| formula | functional | remark | Ead, free-atom reference (negative for exothermic adsorption) [eV] |
|---|---|---|---|
| one nickel atom adsorbed on the bare (001) face of β-phase Mo2N | rev-vdW-DF2 | the same calculation in r2SCAN+rVV10 missed its lab check on metal adatoms; the program warned about an electronic state | -4.359 |
| isolated Ag_ad on Ti(0001) (biaxial tension, ε = 3%) | RPBE | the same calculation in r2SCAN+rVV10 missed its lab check on metal adatoms | -2.377 |
| individual gold atom adsorbed on Si(111) whose outermost atoms are each terminated by one fluorine atom | HSE06+D3(BJ)//r2SCAN+rVV10 | the same calculation in r2SCAN+rVV10 missed its lab check on metal adatoms; the adatom is metastable, as it's lower once it enters or rearranges the surface; the program warned about an electronic state; may depend on the cell and k-mesh; an idealized termination | -0.639 |
| one adsorbed Ir atom on a (111)-oriented Al substrate compressed by 1.5% along both in-plane directions | RPBE | the same calculation in r2SCAN+rVV10 missed its lab check on metal adatoms | -6.165 |
| Mn_1 on Ta(100) | RPBE | the same calculation in r2SCAN+rVV10 missed its lab check on metal adatoms; functionals disagree on its spin | -3.169 |
| single Sn atom adsorbed on monolayer 1T-ZrS2 | GGA-PBEsol | the same calculation in r2SCAN+rVV10 missed its lab check on metal adatoms | -3.102 |
| isolated F adatom on an h-BN monolayer | HSE06+D3(BJ)//r2SCAN+rVV10 | not checked against measurements | -1.098 |
| S/GaN(10-10) (single adatom, bare surface) | HSE06+D3(BJ)//r2SCAN+rVV10 | not checked against measurements | -3.399 |
| Pd_1 on Zn(0001) | RPBE | the same calculation in r2SCAN+rVV10 missed its lab check on metal adatoms | -2.524 |
| single cobalt adatom on Cu(100) whose surface layer is a quarter Pd | RPBE | the same calculation in r2SCAN+rVV10 missed its lab check on metal adatoms; the added element's arrangement is assumed | -2.637 |
| a single Sb adatom on Ru(10-10) | RPBE | not checked against measurements; the program warned about an electronic state; the slab's magnetism may be an artefact | -4.458 |
| Pb_1 on Pd(100) | GGA-PBEsol | the same calculation in r2SCAN+rVV10 missed its lab check on metal adatoms | -5.280 |